Calculated properties

transition-state theory on rev-vdW-DF2//r2SCAN+rVV10 run on hydroxylated monoclinic ZrO2(-111), with 4.5 bridging OH per nm², reaction O-H* + Ru(PhEt)(Et-chd) → O-Ru(PhEt)(Et-chd·H)* (Ru(PhEt)(Et-chd) = (1-ethyl-1,4-cyclohexadiene)(ethylbenzene)ruthenium), 1.33 nm² cell, gas at 10 Pa (remark: this method missed its lab check on sticking probabilities; a lower path may exist; with estimated vibrations) finished: log10 of the rate constant of the reaction from the adsorbed state in s⁻¹ (250 °C) = -0.3
PBE0-D3(BJ) run on the gas-phase reaction Cu(hfac)(PF3) → Cu(hfac) + PF3, hfac: hexafluoroacetylacetonato (remark: this method missed its lab check) finished: bond dissociation enthalpy at 298 K = 142.7 kJ/mol, reaction entropy at 298 K and 1 bar = 156 J/(mol K)
HSE06 on r2SCAN+rVV10 geometries run on Yb:ZrO2 in the antipolar Pbca phase, 12.5 cation% Yb, with compensating V_O on 3.12% of O sites, stress-free, Zr28Yb4O62 SQS supercell, one configuration (remark: not checked against measurements; 4f levels left out) finished: highest filled level relative to the polar Pca21 phase's (aligned at the anions) = -0.10 eV, lowest empty level relative to the polar Pca21 phase's (aligned at the anions) = 0.03 eV
r2SCAN+rVV10 run on free-standing (100) nanosheet of β-Ga2O3 (C2/m) containing 6 layers of cations, hkl for a 12.2 × 3.0 × 5.8 Å cell, 2×1 in-plane cell, +2 H2O per face per 35 Å² (remark: not checked against measurements) finished: surface stress along the cell's 6.08 Å edge (positive if tensile) = 0.75 N/m, surface stress perpendicular to the cell's 6.08 Å edge (positive if tensile) = 1.05 N/m, magnitude of the shear surface stress along the cell's 6.08 Å edge = 0.12 N/m
hybrid DFT (HSE06) run on model 2 of an amorphous SiO2 film on amorphous InGaZnO4, O atom (bonded to 2 Si at 1.59 to 1.63 Å with an angle of 132°; 4.6 Å into the amorphous SiO2 from the interface) in a stack (remark: one small model of the interface) finished: intrinsic-atomic-orbital (IAO) charge of O (ground state) = -0.93 e
r2SCAN-D4/SMD//B3LYP-D4 run on neutral hydrolysis of the Si-O bond in the silicon oxynitride cluster model Si(NH2)(OH)2-OSiH3 in water, 3 additional explicit water molecules, pure water, associative mechanism (remark: this method missed its lab check; the change with temperature is unreliable; probably overstates the barrier, as another protonated group would leave first) finished: log10 of the Eyring rate per bond in s⁻¹ (80 °C, in pure water) = 3.8, log10 of the Eyring rate per bond in s⁻¹ (160 °C, in pure water) = 4.7
ωB97X-D3(BJ) run on transition state of the gas-phase reaction Ru(cyclo[CHCHCHCHN])(EtCp) + Si(OH)4 → Ru(cyclo[CHCHCHCHN])(OSi(OH)3) + EtCpH, singlet path; second reactant: a molecular model of a silanol, in a model with no Si-H; surface modeled: silica; EtCpH: 1-ethylcyclopentadiene finished: Ru-C distance (breaking bond) = 2.17 Å, Ru-C Mayer bond order (breaking bond) = 1.38, H-O distance (breaking bond) = 1.27 Å, H-O Mayer bond order (breaking bond) = 0.33, Ru-O distance (forming bond) = 2.09 Å, Ru-O Mayer bond order (forming bond) = 0.37
optB88-vdW//rev-vdW-DF2 run on CH3CH(CH3)CH3* → CH3CH(CH2)CH3* + H* on the Al-terminated Al3Ti(110) surface (remark: not checked against measurements) finished: reaction energy (each species adsorbed separately) = 0.57 eV
DFT (r2SCAN) run on amorphous In-Ga-Zn oxide (In:Ga:Zn = 1:3:6), O atom (bonded to 4 Zn; 3.34 Å from the defect) at an O vacancy (charge 0; the missing O was bonded to 1 Ga and 3 Zn; nearest metals Ga at 1.6 Å, Zn at 1.6 Å, Zn at 1.9 Å, Zn at 2.5 Å and Zn at 3.3 Å) (remark: not checked against measurements; a learned potential made the glass; with the core hole its sign may differ) finished: initial-state O 1s binding-energy shift (relative to its element's mean in the defect-free film) = 0.33 eV, initial-state O 1s binding-energy shift (relative to the same atom without the defect) = 0.16 eV
HSE06 (partly with r2SCAN force constants) + T-matrix and Boltzmann transport run on 3C-CSi, point defect Co_C, charge state +1, off-site Co (interstitial–vacancy-like), free-carrier scattering neglected, defect concentration 1×10²⁰ cm⁻³ (remark: the same calculation in r2SCAN missed its lab check on dopants that give free carriers; the defect's scattering is probably a little low; from a small supercell, whose images affect the defect strongly; rough, as a distortion around the defect is nearly unstable) finished: mean phonon-defect scattering rate from the force-constant change alone (2 THz) = 1.8 ns⁻¹, mean phonon-defect scattering rate from the force-constant change alone (3 THz) = 38 ns⁻¹, mean phonon-defect scattering rate from the force-constant change alone (4 THz) = 230 ns⁻¹, mean phonon-defect scattering rate from the force-constant change alone (6 THz) = 41 ns⁻¹, mean phonon-defect scattering rate from the force-constant change alone (8 THz) = 140 ns⁻¹, mean phonon-defect scattering rate from the force-constant change alone (12 THz) = 130 ns⁻¹
hybrid DFT (HSE06) run on Zr substituting for N in an isolated β-ZrNCl monolayer (remark: the same atoms are lower as another defect; such values missed their lab check) finished: transition level above valence band (+2/+1) = 1.52 eV, transition level below conduction band (+2/+1) = 1.37 eV, transition level relative to the vacuum level (+2/+1) = -5.91 eV
r2SCAN+rVV10 run on atomic S adsorbed on α-cristobalite SiO2(101) with 2.4 OSiMe3 and 2.4 OH per nm², adsorbate loading of 0.61 per nm² (remark: distant slab atoms move, so it may depend on the cell's size; one of several forms of this termination; at best metastable, as a reacted form is lower in r2SCAN+rVV10) finished: deformation energy of the surface = 0.65 eV, interaction energy of the deformed adsorbate and surface = -1.31 eV, nonlocal dispersion term of the adsorption energy = -0.19 eV, zero-point energy change on adsorption = 0.04 eV, highest harmonic wavenumber of the adsorbate = 341 cm-1
a collision-limit estimate on PBE0-D3(BJ) run on the gas-phase reaction SnMe3F → SnMe3 + F (remark: not checked against measurements) finished: log10 of an upper bound on the high-pressure rate constant in s⁻¹ (200 °C) = -38.6, log10 of an upper bound on the high-pressure rate constant in s⁻¹ (300 °C) = -28.9, log10 of an upper bound on the high-pressure rate constant in s⁻¹ (400 °C) = -22.0
PBEsol on r2SCAN+rVV10 geometries run on Ruddlesden-Popper form of Sr4Ti3O10, (001) film at -3% biaxial strain, space group Cmce, the ideal Ruddlesden-Popper cell's axes a ≤ b (remark: not checked against measurements; the Ruddlesden-Popper cell can't hold tilts that may lower it) finished: mean Born effective charge of Sr along a = 2.46 e, mean Born effective charge of Sr along b = 2.46 e, mean Born effective charge of Sr along c = 2.68 e, mean Born effective charge of Ti along a = 7.37 e, mean Born effective charge of Ti along b = 7.37 e, mean Born effective charge of Ti along c = 5.76 e
ωB97M-V/SMD//B3LYP-D4 run on first intermediate in the aqueous cleavage of the Si-Si bond of SiHF-Si on an edge of a ten-atom cage cut from silicon and capped with H, as on a (100) face (a cluster model of silicon) by water, 3 further explicit waters, in pure water, associative path; at this point: adduct finished: Si-Si Wiberg bond order (bond to the leaving group) = 0.91, intrinsic atomic orbital charge on the central Si = 0.86 e, intrinsic atomic orbital charge on the leaving Si = -0.01 e, Si-O Wiberg bond order (new bond) = 0.63
HSE06-D3//r2SCAN+rVV10 run on H2S adsorbed on fluorinated MgO(111), with 13.1 bridging F per nm², non-dissociative adsorption, θ = 1.09 nm⁻² (remark: not checked against measurements) finished: adsorption energy (negative if bound) = -0.21 eV
r2SCAN with HSE06 band edges run on YAG (Al5O12Y3), point defect Ru_i (remark: a lower state may be missing; an unsure finite-size correction; such peaks were too low in GaN) finished: emission peak if radiative (electron capture at charge +3) = 2.75 eV
r2SCAN+rVV10 run on a (110) superlattice of perovskite SrTiO3 and BaTiO3, 3 and 1 cation planes in turn, stress-free, space group Pm, pseudocubic axes a ≤ b (remark: not checked against measurements) finished: lattice constant a = 3.928 Å, lattice constant b = 3.928 Å, lattice constant c = 3.917 Å, volume per formula unit = 60.42 Å³, mean bond angle at the anions that join octahedra = 175.3 degrees, largest deviation of a cell angle from 90° = 0.1 degrees
r2SCAN+rVV10 run on tetragonal (P42/nmc) Hf0.5Zr0.5O2 with Ti on 6.25% of the cation sites, clamped to the polar phase's (111) plane at -2% biaxial strain, in its own lowest orientation, one quasi-random Hf15Zr15Ti2O64 cell (remark: the tetragonal cell is distorted, and is tetragonal only on average) finished: effective coordination number of Ti = 4.2, mean bond length of Ti = 1.884 Å, effective coordination number of Hf = 6.4, mean bond length of Hf = 2.116 Å, effective coordination number of Zr = 6.6, mean bond length of Zr = 2.139 Å
DFT (r2SCAN) run on amorphous 3:1:1 indium-gallium-zinc oxide, O atom (bonded to 2 In and 1 Ga; 3.89 Å from the defect) at an O vacancy holding two H (charge 0; as two H on metals; the missing O was bonded to 1 In and 3 Zn; nearest metals Zn at 1.9 Å, Zn at 2.1 Å, In at 2.1 Å, Zn at 2.8 Å and Zn at 3.3 Å) (remark: not checked against measurements; a learned potential made the glass; with the core hole its sign may differ) finished: initial-state O 1s binding-energy shift (relative to its element's mean in the defect-free film) = -0.16 eV, initial-state O 1s binding-energy shift (relative to the same atom without the defect) = -0.01 eV
HSE06 on r2SCAN+rVV10 geometries run on Al/V co-doped tetragonal ZrO2 (P42/nmc) with 9.38% Al and 9.38% V on the cation sites, stress-free, Zr26Al3V3O64 SQS supercell, one configuration (remark: not checked against measurements; the tetragonal cell is distorted, and is tetragonal only on average) finished: computed band gap (counting any defect levels) = 3.77 eV
DFT (r2SCAN) run on Al3Sc [Pm-3m], N trapped at a vacancy of Sc, 4 Al and 1 Sc around the nitrogen atom finished: vibrational energy ħω of N in the fixed host (lowest of three modes) = 46 meV, vibrational energy ħω of N in the fixed host (middle of three modes) = 66 meV, vibrational energy ħω of N in the fixed host (highest of three modes) = 66 meV
rev-vdW-DF2 run on atomic O adsorbate on the Si-terminated TaSi2 (10-12) facet, weakest-bound O at 4.9 atoms/nm² (5/cell), most stable site, others still adsorbed finished: largest displacement of a host atom (in the cell, from all its O atoms together) = 0.89 Å, strain energy of the host lattice (in the cell, from all its O atoms together) = 2.54 eV
r2SCAN+rVV10//rev-vdW-DF2 run on adlayer of RhCp on Si-terminated MnP-type RhSi(011) (axes b < a < c), surface cell area 1.58 nm² (remark: not checked against measurements; the surface itself rearranges) finished: mean formation energy per adsorbate (4.4 per nm², against Rh(s), CH4(g) and H2(g)) = 5.72 eV